| Formula | Case | Functional | Remark | Lowest formation energy plus long-range migration barrier (charge +1) [eV] |
|---|---|---|---|---|
| amorphous indium tin zinc oxide (In:Sn:Zn = 3:1:2 in atomic ratio) with interstitial hydrogen | structure 5, 145 atoms per cell, E_F = E_C, μ = ½E(H2) | HSE06 (relaxed in HSE06) | a learned potential made the glass; the activation energy is too high, to judge by measurements on In-Ga-Zn oxides | -0.23 |
| interstitial H in amorphous In-W oxide (In:W = 14:1) | 156-atom sample no. 1, Fermi level at the conduction band minimum, against ½H2 | DD-PBE0 | a learned potential made the glass; the activation energy is too high, to judge by measurements on In-Ga-Zn oxides | 0.18 |
| interstitial H in amorphous In-W-Zn oxide (In:W:Zn = 3:1:2) | 155-atom sample no. 6, Fermi level at the conduction band minimum, against ½H2 | DD-PBE0 | a learned potential made the glass; the activation energy is too high, to judge by measurements on In-Ga-Zn oxides | 0.98 |
| amorphous indium gallium zinc oxide (In:Ga:Zn = 4:1:1 in atomic ratio) with interstitial hydrogen | structure 3, 174 atoms per cell, E_F = E_C, μ = ½E(H2) | HSE06 (relaxed in HSE06) | a learned potential made the glass; the activation energy is too high, to judge by measurements | -0.05 |
| interstitially incorporated H in amorphous In–Ga–Sn–Zn–O (atomic ratio In:Ga:Sn:Zn = 2:1:1:2) | structure 2, 145 atoms per cell, E_F = E_C, μ = ½E(H2) | HSE06 (relaxed in HSE06) | a learned potential made the glass; the activation energy is too high, to judge by measurements on In-Ga-Zn oxides | 0.27 |
| amorphous indium gallium zinc oxide (In:Ga:Zn = 2:2:1 in atomic ratio) with interstitial hydrogen | structure 7, 168 atoms per cell, E_F = E_C, μ = ½E(H2) | HSE06 | a learned potential made the glass; the activation energy is too high, to judge by measurements | 0.12 |
| hydrogen interstitial defect in a-In-Ga-O, In/Ga = 1/1 | structure 5, 180 atoms per cell, E_F = E_C, μ = ½E(H2) | DD-PBE0 | a learned potential made the glass; the activation energy is too high, to judge by measurements | 0.64 |
| hydrogen interstitial defect in a-In-Ga-O, In/Ga = 1/2 | structure 7, 180 atoms per cell, E_F = E_C, μ = ½E(H2) | HSE06 | a learned potential made the glass; the activation energy is too high, to judge by measurements | 0.38 |
| hydrogen interstitial defect in a-In-Sn-O, In/Sn = 5/1 | averaged across samples, E_F at the CBM, relative to half the H2 energy | r²SCAN | a learned potential made the glass; the activation energy is too high, to judge by measurements on In-Ga-Zn oxides | -0.52 |
| interstitial H in amorphous In-W oxide (In:W = 5:1) | 165-atom sample no. 3, Fermi level at the conduction band minimum, against ½H2 | DD-PBE0 | a learned potential made the glass; the activation energy is too high, to judge by measurements on In-Ga-Zn oxides | 0.84 |
| interstitial H in amorphous In2O3 (in cells of 150 atoms) | 150-atom sample no. 6, Fermi level at the conduction band minimum, against ½H2 | HISS | a learned potential made the glass; the activation energy is too high, to judge by measurements on In-Ga-Zn oxides | -0.02 |
| interstitial H in amorphous InGaZnO4 of low density (4.75 g/cm³) | 168-atom sample no. 5, Fermi level at the conduction band minimum, against ½H2 | r²SCAN | a learned potential made the glass; the activation energy is too high, to judge by measurements | 0.50 |